DFT results

At the MACE-MPA-0 (machine-learned potential) level, Sr2YCu3O6 (space group P4/mmm) shows a VRH shear modulus G of 28.97 GPa, a Young's modulus (Voigt–Reuss–Hill average) of 78.95 GPa, an elastic tensor component C11 of 196.1 GPa, an elastic tensor component C12 of 83.05 GPa, an elastic tensor component C13 of 44.13 GPa and an elastic tensor component C33 of 147.4 GPa.